Computed values

GGA-PBE run on ordered In₀.₅Ga₀.₅ (Aem2, #39), +2.4% uniaxial strain along [001] finished: density of electronic states g(E) within roughly 0.2 eV on either side of the Fermi level = 0.251 states/eV per atom, strain energy per atom = 1.712 meV atom⁻¹, σ_uniaxial (tensile > 0) = 1.010 GPa
GGA-PBE run on ordered Mg₀.₂₅Zn₀.₇₅O (Cm, #8), +1% uniaxial strain along [001], other dimensions held finished: electron effective mass m* = 0.21 mₑ
GGA-PBEsol run on HfNbC2 (P4/mmm), +3% biaxial strain in the (001) plane finished: lowest zone-centre optic mode frequency (negative when imaginary) = 175.3 1/cm
SevenNet-0 (machine-learned potential) run on LuInO3 (P63/mmc) finished: volume = 14 Å³ per atom
LDA run on vacancy-ordered double perovskite Rb₂PdCl₆ (Fm3̄m, #225) (remark: doubtful) finished: direction-averaged hole mass m_h (harmonic mean) = 1.764 mₑ
GGA-PBEsol run on C, 2D sheet, +2.4% biaxial strain in its plane finished: lowest zone-centre optic mode frequency (negative when imaginary) = 875.4 1/cm
GGA-PBEsol run on RbLaAsCl (R3m, #160), +0.5% biaxial strain in the (0001) plane finished: a = 4.454 Å, c-axis length = 23.02 Å, density = 4.216 g/cc, average nearest-neighbor distance = 3.089 Å, minimum distance from As to its nearest neighbors = 2.895 Å, longest As bond length in the first coordination shell = 2.895 Å
LDA run on PbCdSe₂ (P6̄m2, #187) (remark: doubtful) finished: density of electronic states g(E) within roughly 0.2 eV on either side of the Fermi level = 0.047 states/eV per atom